Calculated properties

With PBEsol on HSE06 geometries, we obtain for a Ge–H defect pair (Ge_{Si}–H_{i}) in diamond cubic Si (Fd-3m) (charge 0, spin 1/2, about C3v symmetry, nucleus: Si with 4 Si at 2.34 to 2.36 Å, 8.15 Å from the atom with the most spin, mean of 3 alike) (remark: this charge is never the stable one; probably depends on the cell's size; the isotropic part lacks core polarization) an A_iso(²⁹Si) of -23.9 MHz and a ²⁹Si dipolar hyperfine coupling T (A∥ = a_iso + 2T) of -0.57 MHz.
Calculations on a Si–vacancy defect pair (Si_{C}–V_{C}) in 4H-SiC (4H polytype, charge -1, spin 1/2, on the quasi-cubic site of C and the quasi-cubic site of C, about C1 symmetry, nucleus: Si with 3 C at 1.90 to 1.96 Å, 2.89 Å from the atom with the most spin) with HSE06 (remark: the isotropic part lacks core polarization) yield an A_iso(²⁹Si) of -302 MHz and a ²⁹Si dipolar hyperfine coupling T (A∥ = a_iso + 2T) of -22.0 MHz.
With r2SCAN on HSE06 geometries, we obtain for a P–vacancy defect pair (P_{Ge}–V_{Si}) in zinc-blende SiGe (an ordered alloy, charge -1, spin 1, about C3v symmetry, nucleus: Si with 4 Ge at 2.40 Å, 6.17 Å from the atom with the most spin, mean of 3 alike) (remark: the ground state is unsure; the isotropic part lacks core polarization) an A_iso(²⁹Si) of -5.21 MHz and a ²⁹Si dipolar hyperfine coupling T (A∥ = a_iso + 2T) of -0.67 MHz.
With r2SCAN on HSE06 geometries, we obtain for a Ge–N defect pair (Ge_{Si}–N_{O}) in low quartz (SiO2) (charge 0, spin 1/2, about C1 symmetry, nucleus: Si with 3 O at 1.60 to 1.61 Å and 1 N at 1.71 Å, 1.71 Å from the atom with the most spin) (remark: the isotropic part lacks core polarization) an A_iso(²⁹Si) of 40.4 MHz and a ²⁹Si dipolar hyperfine coupling T (A∥ = a_iso + 2T) of 0.52 MHz.
With r2SCAN on HSE06 geometries, we obtain for a Si–vacancy defect pair (Si_{N}–V_{N}) in β-Si3N4 (charge +1, spin 1/2, on the N site with 3 Si at a mean 1.73 Å and the N site with 3 Si at a mean 1.74 Å, about C1 symmetry, nucleus: Si with 1 N at 1.94 Å and 3 Si at 2.17 to 2.22 Å, part of the defect, 3.6 Å from the atom with the most spin) (remark: the isotropic part lacks core polarization) an A_iso(²⁹Si) of 9.68 MHz and a ²⁹Si dipolar hyperfine coupling T (A∥ = a_iso + 2T) of 1.10 MHz.